DFT results

The (001) surface of calcium scandium oxide Ca₂ScO₃ (No. 71) (9.9-Å-thick slab) was studied in DFT (r2SCAN), where its average nearest-neighbor distance equals 2.237 Å, its geometric slab thickness excluding atomic radii equals 8.662 Å and its shortest interatomic distance equals 2.023 Å.